DFT results

At the transition-state theory on HSE06-D3(BJ)//r2SCAN+rVV10 level, the reaction MoO2Cl2 → MoO2Cl* + Cl* at a full inhibitor layer of aniline (bound by aniline → C6H6N* + H*; 1.7 per nm²) on clean a-HfO₂ surface (1.19 nm² periodic slab, gas held at 10 Pa) (remark: not checked against measurements; from a constrained structure, not a true saddle; in the adsorbed product the ligand only bridges to the surface; no saddle was found; one patch of a glass that a learned potential made; the product can fall back, so it assumes a further step that takes 1 s; with estimated vibrations) shows a log10(net TOF / s⁻¹) at 250 °C, without competing reactions of -4.2, a log10(net TOF / s⁻¹) at 400 °C, without competing reactions of -3.7 and a log10(net TOF / s⁻¹) at 550 °C, without competing reactions of -5.3. According to transition-state theory on r2SCAN+rVV10, the reaction Si-H* + HfCp(NMe2)3 → Si-NMe2* + HfH(C5H5)(NMe2)2 (HfCp(NMe2)3 = (cyclopentadienyl)tris(dimethylamido)hafnium) on α-cristobalite SiO2(101) with 4.9 Si-H per nm² (1.63 nm² cell, gas at 10 Pa) (remark: this method missed its lab check on sticking probabilities) has a log10(net TOF / s⁻¹) at 150 °C, without competing reactions of -6.3, a log10(net TOF / s⁻¹) at 250 °C, without competing reactions of -5.9, a log10(net TOF / s⁻¹) at 350 °C, without competing reactions of -5.7 and a log10(net TOF / s⁻¹) at 450 °C, without competing reactions of -5.5. At the transition-state theory on rev-vdW-DF2//r2SCAN+rVV10 level, the reaction Mo(CO)6 → Mo(CO)5* + CO* at a full inhibitor layer of methanethiol (bound by MeSH → CH3S* + ½ H2; 6.2 per nm²) on pristine TiN(100) (1.78 nm² periodic slab, gas held at 10 Pa) (remark: not checked against measurements; from a constrained structure, not a true saddle; the final products' energy is unknown; with estimated vibrations) shows a log10(net TOF / s⁻¹) at 150 °C, without competing reactions of -40.8, a log10(net TOF / s⁻¹) at 250 °C, without competing reactions of -33.4 and a log10(net TOF / s⁻¹) at 350 °C, without competing reactions of -28.3. At the transition-state theory on rev-vdW-DF2//r2SCAN+rVV10 level, the reaction Hf(NMe2)4 → C8H23HfN4* + H* (by C-H scission; Hf(NMe2)4 = tetrakis(dimethylamido)hafnium) at a full inhibitor layer of octylphosphonic acid (bound by OctPO3H2 → PC8H18O3* + ½ H2; 5.7 per nm²) on bare (0001) face of ruthenium (1.57 nm² periodic slab, gas held at 10 Pa) (remark: not checked against measurements; a structure isn't fully relaxed; a surface atom is drawn up, over an unknown barrier; from a constrained structure, not a true saddle; the final products' energy is unknown; with estimated vibrations) shows a log10(net TOF / s⁻¹) at 150 °C, without competing reactions of -118.1, a log10(net TOF / s⁻¹) at 250 °C, without competing reactions of -96.8 and a log10(net TOF / s⁻¹) at 350 °C, without competing reactions of -82.3. At the transition-state theory on rev-vdW-DF2//r2SCAN+rVV10 level, the reaction MoO2Br2 → MoO2Br* + Br* at a full inhibitor layer of butanethiol (bound by BuSH → C4H9S* + ½ H2; 6.1 per nm²) on bare (110) face of tungsten (1.48 nm² periodic slab, gas held at 10 Pa) (remark: not checked against measurements; from a constrained structure, not a true saddle; the adsorbed precursor is ionized, so this holds only at about one per cell; the inhibitors move aside, over an unknown barrier; the top may be a constrained point on the way into the layer; with estimated vibrations) shows a log10(net TOF / s⁻¹) at 250 °C, without competing reactions of -25.5, a log10(net TOF / s⁻¹) at 400 °C, without competing reactions of -20.0 and a log10(net TOF / s⁻¹) at 550 °C, without competing reactions of -16.5. At the transition-state theory on r2SCAN+rVV10 level, the reaction [C6H3N3]H* + RuO4 → [C6H3N3]ORuO2(OH)* at a full inhibitor layer of benzotriazole (bound by benzotriazole → C6H4N3* + ½ H2; 4.7 per nm²) on bare (111) face of copper (1.48 nm² periodic slab, gas held at 10 Pa) (remark: not checked against measurements; from a constrained structure, not a true saddle; the adsorbed precursor is ionized, so this holds only at about one per cell; with estimated vibrations) shows a log10(net TOF / s⁻¹) at 150 °C, without competing reactions of -0.5, a log10(net TOF / s⁻¹) at 250 °C, without competing reactions of -0.4 and a log10(net TOF / s⁻¹) at 350 °C, without competing reactions of -0.2.